Computed values

Within GGA-PBE, TiSiO4 (titanium orthosilicate) (space group #216) is found to have a volume of 20.9 Å³/atom.

Within AM05, monteponite (cadmium(II) oxide) is found to have a density of states within about 0.2 eV of the Fermi level of 0.050 states/eV per atom, a shear modulus (Hill average) of 46.41 GPa, a Young's modulus (Hill average) of 125.3 GPa, an elastic constant C11 of 202.7 GPa, an elastic constant C12 of 107.8 GPa and an elastic constant C44 of 45.75 GPa.

Within rev-vdW-DF2, CaSnCl4 (space group #129) (P = 2 GPa) is found to have a lattice constant a of 5.214 Å, a lattice constant c of 10.48 Å, a density of 3.506 g/cm³, a mean distance to the nearest neighbour of 2.730 Å, a shortest distance from Ca to its first shell of neighbours of 2.866 Å and a longest distance from Ca to its first shell of neighbours of 2.964 Å.

Within PBE+D3(BJ), VMoSe3Te (space group #156) is found to have a formation energy of -0.57 eV/atom.

Ga2ScN3 (space group #186) (uniaxial [11-20] strain of +1.6%) was studied in CHGNet 0.3.0+D3(BJ) (machine-learned potential), where its volume equals 12.4 Å³/atom.

Within GGA-PBE, IrCo (space group R-3m) is found to have a density of states within about 0.4 eV of the Fermi level of 1.266 states/eV per atom and a largest spin moment on one atom of 1.500 μB.

2H-copper indium oxide (space group #194) was studied in revPBE+D3(BJ), where its computed band gap equals 0.30 eV.

Within GGA-PBEsol, SrPbRhO4 (space group I4mm) is found to have a volume of 13.6 Å³/atom.

Within r2SCAN+rVV10, W6Mo (space group #69) (uniaxial [010] strain of +0.75%) is found to have a density of states within about 0.2 eV of the Fermi level of 0.416 states/eV per atom, an energy relative to the unstrained cell of 1.176 meV/atom and a uniaxial stress, positive in tension of 3.301 GPa.

Within GGA-PBE, γ-MoC (space group P-6m2) (at 9 GPa) is found to have a change in volume of -2.437 %.

HfRuN2 (space group #164) was studied in revPBE (remark: doubtful: it includes the strain energy of another functional's geometry), where its formation energy equals -0.41 eV/atom.

Al2Rh (space group #123) (under +6.75% shear between [100] and [001]) was studied in r²SCAN, where its lowest optical phonon at the zone centre (negative if imaginary) equals 161.0 cm⁻¹.